Q: What does DFT-r2SCAN give for LaNi2SnP (P4/nmm)?
A: The nearest neighbours (Ni–P) is 2.31 Å, the nearest neighbours (Ni–Sn) is 2.53 Å and the nearest neighbours (La–Ni) is 3.09 Å.

Q: What does DFT-r2SCAN give for Nb<sub>8</sub>Ir (No. 139)?
A: The nearest neighbours (Nb–Ir) is 2.80 Å and the nearest neighbours (Nb–Nb) is 2.81 Å.

Task: estimate the DFT-r2SCAN result for TiPdCuAl (No. 216).
Answer: nearest neighbours (Cu–Al) 2.64 Å, nearest neighbours (Pd–Al) 2.64 Å and nearest neighbours (Ti–Pd) 2.64 Å

Q: What does DFT-r2SCAN give for NiRuGa<sub>2</sub> (No. 225)?
A: The nearest neighbours (Ni–Ga) is 2.55 Å and the nearest neighbours (Ru–Ga) is 2.55 Å.

Task: estimate the DFT-r2SCAN result for Ni<sub>7</sub>Si (No. 225).
Answer: nearest neighbours (Ni–Ni) 2.46 Å and nearest neighbours (Ni–Si) 2.46 Å

Q: What does r2SCAN+rVV10 give for HgCeCsBr6 (P312)?
A: The nearest neighbours (Hg–Br) is 2.83 Å, the nearest neighbours (Ce–Br) is 2.92 Å and the nearest neighbours (Cs–Br) is 3.56 Å.

Q: What does r2SCAN+U+rVV10 give for NaMo<sub>6</sub>Cl<sub>13</sub> (No. 2)?
A: The nearest neighbours (Mo–Cl) is 2.41 Å and the nearest neighbours (Na–Cl) is 2.66 Å.

Q: What does r2SCAN+rVV10 give for Rb<sub>2</sub>AgU<sub>2</sub>S<sub>6</sub> (No. 12)?
A: The nearest neighbours (U–S) is 2.65 Å, the nearest neighbours (Ag–S) is 2.78 Å and the nearest neighbours (Rb–S) is 3.28 Å.

Q: What does r2SCAN+rVV10 give for LaY<sub>4</sub>As<sub>5</sub> (No. 12)?
A: The nearest neighbours (Y–As) is 2.89 Å and the nearest neighbours (La–As) is 3.00 Å.

Task: estimate the r2SCAN+U result for NiIrAsO<sub>6</sub> (No. 163).
Answer: nearest neighbours (As–O) 1.85 Å, nearest neighbours (Ir–O) 1.95 Å and nearest neighbours (Ni–O) 2.10 Å

Q: What does DFT-r2SCAN give for NaAlAs<sub>2</sub>O<sub>7</sub> (No. 14)?
A: The nearest neighbours (As–O) is 1.65 Å, the nearest neighbours (Al–O) is 1.88 Å and the nearest neighbours (Na–O) is 2.27 Å.

Task: estimate the r2SCAN+rVV10 result for Rb<sub>3</sub>NbSe<sub>4</sub> (No. 217).
Answer: nearest neighbours (Nb–Se) 2.42 Å and nearest neighbours (Rb–Se) 3.36 Å

Task: estimate the DFT-r2SCAN result for MnNi<sub>12</sub>Ge<sub>3</sub> (No. 123).
Answer: nearest neighbours (Ni–Ge) 2.48 Å, nearest neighbours (Ni–Ni) 2.48 Å and nearest neighbours (Mn–Ni) 2.50 Å

Q: What does DFT-r2SCAN give for Cu<sub>3</sub>TeS<sub>2</sub> (No. 12)?
A: The nearest neighbours (Cu–S) is 2.22 Å and the nearest neighbours (Cu–Te) is 2.57 Å.

Q: What does DFT-r2SCAN give for Li<sub>2</sub>WSiN<sub>4</sub> (No. 82)?
A: The nearest neighbours (Si–N) is 1.74 Å, the nearest neighbours (W–N) is 1.86 Å and the nearest neighbours (Li–N) is 2.12 Å.

Q: What does r2SCAN+rVV10 give for C22H24N4O8 (P-1)?
A: The nearest neighbours (H–N) is 1.03 Å, the nearest neighbours (C–H) is 1.08 Å, the nearest neighbours (C–O) is 1.22 Å, the nearest neighbours (C–C) is 1.38 Å and the nearest neighbours (C–N) is 1.39 Å.

Task: estimate the r2SCAN+rVV10 result for Sn(BF<sub>4</sub>)F (No. 9).
Answer: nearest neighbours (B–F) 1.38 Å and nearest neighbours (Sn–F) 2.09 Å

Q: What does r2SCAN+U+rVV10 give for Fr<sub>2</sub>LiCrCl<sub>6</sub> (No. 164)?
A: The nearest neighbours (Cr–Cl) is 2.37 Å, the nearest neighbours (Li–Cl) is 2.51 Å and the nearest neighbours (Fr–Cl) is 3.62 Å.

Q: What does DFT-r2SCAN give for NbMo<sub>14</sub>Al (No. 65)?
A: The nearest neighbours (Mo–Mo) is 2.69 Å, the nearest neighbours (Mo–Al) is 2.73 Å and the nearest neighbours (Nb–Mo) is 2.73 Å.

Q: What does r2SCAN+rVV10 give for SiI3 (R-3)?
A: The nearest neighbours (Si–Si) is 2.34 Å and the nearest neighbours (Si–I) is 2.44 Å.

Q: What does r2SCAN+rVV10 give for Rb2SiTeSeS (C2/m)?
A: The nearest neighbours (Si–S) is 2.20 Å, the nearest neighbours (Si–Se) is 2.22 Å, the nearest neighbours (Si–Te) is 2.46 Å and the nearest neighbours (Rb–Se) is 3.44 Å.

Task: estimate the DFT-r2SCAN result for Ni<sub>6</sub>AlSi (No. 123).
Answer: nearest neighbours (Ni–Ni) 2.40 Å, nearest neighbours (Ni–Si) 2.40 Å and nearest neighbours (Ni–Al) 2.48 Å

Task: estimate the DFT-r2SCAN result for Sr<sub>2</sub>GaSi<sub>3</sub> (No. 69).
Answer: nearest neighbours (Si–Si) 2.35 Å, nearest neighbours (Ga–Si) 2.40 Å, nearest neighbours (Sr–Si) 3.32 Å and nearest neighbours (Sr–Ga) 3.35 Å

Q: What does DFT-r2SCAN give for Sr<sub>2</sub>Pt<sub>3</sub>Zn (No. 194)?
A: The nearest neighbours (Pt–Zn) is 2.70 Å and the nearest neighbours (Sr–Pt) is 3.16 Å.

Q: What does r2SCAN+U give for CuSn(BO<sub>3</sub>)<sub>2</sub> (No. 2)?
A: The nearest neighbours (B–O) is 1.36 Å, the nearest neighbours (Cu–O) is 2.01 Å and the nearest neighbours (Sn–O) is 2.02 Å.

Task: estimate the DFT-r2SCAN result for MnPd<sub>3</sub>Ge<sub>2</sub> (No. 62).
Answer: nearest neighbours (Pd–Ge) 2.48 Å and nearest neighbours (Mn–Ge) 2.70 Å

Task: estimate the DFT-r2SCAN result for Ti<sub>2</sub>TeS<sub>2</sub> (No. 11).
Answer: nearest neighbours (Ti–S) 2.38 Å and nearest neighbours (Ti–Te) 2.86 Å

Task: estimate the DFT-r2SCAN result for InCu4Ho (F-43m).
Answer: nearest neighbours (Cu–Cu) 2.52 Å, nearest neighbours (Cu–In) 2.96 Å and nearest neighbours (Ho–Cu) 2.96 Å

Task: estimate the DFT-r2SCAN result for Ba<sub>5</sub>Ga<sub>5</sub>Si (No. 187).
Answer: nearest neighbours (Ga–Ga) 2.63 Å, nearest neighbours (Ba–Ga) 3.46 Å and nearest neighbours (Ba–Si) 3.46 Å

Task: estimate the DFT-r2SCAN result for Pd<sub>8</sub>Ag<sub>2</sub>Al (No. 12).
Answer: nearest neighbours (Pd–Al) 2.68 Å, nearest neighbours (Pd–Pd) 2.69 Å and nearest neighbours (Pd–Ag) 2.78 Å

Q: What does DFT-r2SCAN give for Ca<sub>5</sub>MgZn<sub>2</sub> (No. 140)?
A: The nearest neighbours (Zn–Zn) is 2.70 Å, the nearest neighbours (Ca–Zn) is 3.16 Å and the nearest neighbours (Ca–Mg) is 3.47 Å.

Q: What does DFT-r2SCAN give for NbMnNi<sub>14</sub> (No. 123)?
A: The nearest neighbours (Ni–Ni) is 2.45 Å, the nearest neighbours (Mn–Ni) is 2.51 Å and the nearest neighbours (Nb–Ni) is 2.51 Å.